Computed values

[r²SCAN on HSE06 geometries] beta-Si3N4, (P_Si–C_N) defect complex, charge +1, spin 1/2, on the N site with 3 Si at a mean 1.73 Å, about Cs symmetry, nucleus: N with 1 P at 1.66 Å and 2 Si at 1.78 Å, 2.77 Å from the atom with the most spin, mean of 2 alike (remark: in a test radical the isotropic part was over 25% off the all-electron value): isotropic ¹⁴N hfcc = 3.81 MHz, ¹⁴N anisotropic hyperfine constant b (A∥ = a + 2b) = 1.34 MHz